TiN(111)/Hf0.5Zr0.5O2/TiN(111) heterostructure with an orthorhombic Hf0.5Zr0.5O2 layer, Zr atom (bonded to 6 O at 2.07 to 2.31 Å and 1 F at 2.16 Å; bonded to the added F; 2.8 Å into the orthorhombic Hf0.5Zr0.5O2 from the electrode's outer plane that the polarization points towards) at interstitial F (1.1 Å outside the electrode's outer plane that the polarization points towards) in a stack / LAK ΔSCF on r2SCAN geometries (remark: atoms' shifts narrowly missed their lab check; one small model of the interface; the stack's own moments are left out; a final state screened by an electron from the metal, up to 1 eV under the poorly screened one; the oxide's binding energies are probably too high) / Zr 3d core-level shift relative to the free ZrF4 molecule (solid BE from E_F, molecular BE from E_vac): -9.17 eV
m-ZrO2(010) with TiN(001) top and bottom electrodes and 5.5 additional O atoms per nm², Zr atom (bonded to 8 O at 2.10 to 2.53 Å; bonded to the added O; 2.9 Å into the monoclinic ZrO2(010) from the electrode's outer plane) at interstitial O (2.5 Å into the monoclinic ZrO2(010) from the electrode's outer plane) in a stack / r2SCAN ΔSCF (remark: atoms' shifts narrowly missed their lab check; one small model of the interface; includes a wider rearrangement of the stack; atoms move off their sites; a final state screened by an electron from the metal, up to 1 eV under the poorly screened one; the oxide's binding energies are probably too high) / Zr 3d core-level shift relative to the free ZrF4 molecule (solid BE from E_F, molecular BE from E_vac): -8.78 eV